Calculations on the (11-1) surface of Cu2InGaTe2Se2 in C2 (ending in Se over Ga, from the bulk band edges) with HSE06 yield an E_vac − E_CBM of 4.4 eV.
Calculations on a (102) slab of Zn₄O₃S in I4̄2m, tetragonal (terminated by Zn over Zn₂O₃S, from the bulk band edges) with HSE06 yield an E_vac − E_CBM of 4.5 eV.
With HSE06, we obtain for a (100) slab of Zn₂Ge₂AsP₃ in C2, monoclinic (terminated by half a plane of AsP over ZnGe, from the bulk band edges) an E_vac − E_CBM of 3.8 eV.
Calculations on a (101) slab of MgSi₂B₁₂ in Pnma, orthorhombic (terminated by B over SiB₃, Mg, 2 B, 2 B, B, SiB₃, Mg, 3 B, Si, B, 2 B, 2 B, 3 B and Si, from the bulk band edges) with r²SCAN yield an E_vac − E_CBM of 2.9 eV.
Calculations on the (010) surface of MgHg2Te3 in Cc (ending in Hg2Te2 over MgHgTe2, from the bulk band edges) with HSE06 yield an E_vac − E_CBM of 4.6 eV.
Calculations on a (210) slab of Ba₂Sr₂Bi₂O in I4/mmm, tetragonal (terminated by Ba₂Sr₂Bi₂O over Ba₂Sr₂Bi₂O, from the bulk band edges) with r2SCAN+rVV10 yield an E_vac − E_CBM of 2.5 eV.
Calculations on the (010) surface of YMgInTe3 in Cmcm (ending in In over 2 Te, from the bulk band edges) with r2SCAN+rVV10 yield an E_vac − E_CBM of 3.3 eV.
Calculations on a (110) slab of Nd₂NCl₃ in Pbcn, orthorhombic (terminated by half a plane of Cl over Cl, from the bulk band edges) with HSE06 (remark: 4f levels left out) yield an E_vac − E_CBM of 2.4 eV.
Calculations on a (001) slab of RuIn₃ in P4₂/mnm, tetragonal (terminated by RuIn over In, from the bulk band edges) with HSE06 yield an E_vac − E_CBM of 3.9 eV.
With r²SCAN, we obtain for a (001) slab of weberite-type Gd₃NbO₇ in Cmcm, orthorhombic (terminated by Gd₂O₃ over 2 O, from the bulk band edges) an E_vac − E_CBM of 1.2 eV.
Calculations on a (100) slab of K₂OsCOBr₅ in Pnma, orthorhombic (terminated by O over Br, C and OsBr₂, from the bulk band edges) with HSE06 yield an E_vac − E_CBM of 5.0 eV.
Calculations on a (001) slab of Al₂Si₂O₇ in C2/c, monoclinic (terminated by Al over 2 O, from the bulk band edges) with HSE06 yield an E_vac − E_CBM of 0.6 eV.
With r²SCAN, we obtain for the (010) surface of LaTaON2 in Fmmm (ending in La2N2 over O, from the bulk band edges) an E_vac − E_CBM of 1.6 eV.
With r²SCAN, we obtain for a (100) slab of Rb₇Au₅O₂ in Immm, orthorhombic (terminated by Rb₇Au₅O₂ over Rb₇Au₅O₂, from the bulk band edges) an E_vac − E_CBM of 2.3 eV.
With r2SCAN+rVV10, we obtain for a (111) slab of Pb₂PdBr₆ in P2₁/c, monoclinic (terminated by Br over Br and Br, from the bulk band edges) an E_vac − E_CBM of 5.3 eV.
Calculations on the (001) surface of Sr2MgMoO6 in I4/m (ending in Sr2O2 over MgMoO4, from the bulk band edges) with r²SCAN yield an E_vac − E_CBM of 2.2 eV.
With HSE06, we obtain for a (100) slab of BaCu₂O₂ in I4₁/amd, tetragonal (terminated by half a plane of Cu over BaCuO₂, from the bulk band edges) an E_vac − E_CBM of 1.5 eV.
With HSE06, we obtain for the (001) surface of Cu3Ga2(SeO3)6 in P21/c (ending in O (out of SeO) over half a plane of O, Se (out of SeO) and 2 O, from the bulk band edges) an E_vac − E_CBM of 5.2 eV.
With r2SCAN+rVV10, we obtain for a (001) slab of Na(H₃PO₄)(HSO₄) in P2₁, monoclinic (terminated by O over Na, from the bulk band edges) an E_vac − E_CBM of 1.3 eV.
With HSE06, we obtain for a (010) slab of Te₂SeO₇ in Pmn2₁, orthorhombic (terminated by O over Se, 2 O and O, from the bulk band edges) an E_vac − E_CBM of 4.5 eV.
With HSE06, we obtain for a (111̄) slab of AsS₂ in P2₁, monoclinic (terminated by S over AsS and 2 S, from the bulk band edges) an E_vac − E_CBM of 4.0 eV.
With HSE06, we obtain for a (0001) slab of BaAl₂Sb₂O₇ in R32, rhombohedral (terminated by half a plane of Ba over 3 O, from the bulk band edges) an E_vac − E_CBM of 1.0 eV.
Calculations on a (101̄0) slab of Cu₂InGaO₄ in P3̄m1, trigonal (terminated by CuO₂ over InGa, from the bulk band edges) with HSE06 yield an E_vac − E_CBM of 3.9 eV.
When ZnO (P63mc) is measured, the electron affinity is 4.2 eV (approximate value). Calculations on a (210) slab of B1 ZnO (terminated by half a plane of ZnO over ZnO, from the bulk band edges) with r²SCAN yield an E_vac − E_CBM of 3.8 eV.
Calculations on a (110) slab of cubic Dy₂O₃ (terminated by Dy over Dy₂O₆, Dy, DyO₂, O, 2 Dy, O, DyO₂ and Dy₃O₆, from the bulk band edges) with HSE06 (remark: 4f levels left out) yield an E_vac − E_CBM of 0.3 eV.
With HSE06, we obtain for a (100) slab of La₃SiN₄F in Pnma, orthorhombic (terminated by NF over 2 La, from the bulk band edges) an E_vac − E_CBM of 1.5 eV.
Calculations on a (100) slab of Ba₂LaBiO₆ in C2/m, monoclinic (terminated by 2 O over LaBi, from the bulk band edges) with r²SCAN yield an E_vac − E_CBM of 2.7 eV.
Calculations on a (010) slab of Tb₃GaO₆ in Cmc2₁, orthorhombic (terminated by 2 O over O, from the bulk band edges) with HSE06 (remark: 4f levels left out) yield an E_vac − E_CBM of 2.4 eV.
With r²SCAN, we obtain for the (100) surface of BiGaO3 in Pcca (ending in half a plane of O over O and BiGa, from the bulk band edges) an E_vac − E_CBM of 3.5 eV.
Calculations on a (010) slab of Eu₂PdH₄ in Pnma, orthorhombic (terminated by H over Eu₂PdH₂, from the bulk band edges) with r²SCAN yield an E_vac − E_CBM of 2.2 eV.
Calculations on a (100) slab of Cu₂HgSiSe₂S₂ in C2, monoclinic (terminated by half a plane of Cu over Se, from the bulk band edges) with r²SCAN yield an E_vac − E_CBM of 4.4 eV.
With r²SCAN, we obtain for a (001) slab of K₂HgCl₄·H₂O in Pbam, orthorhombic (terminated by K₂Cl₂ over HgO, from the bulk band edges) an E_vac − E_CBM of 3.0 eV.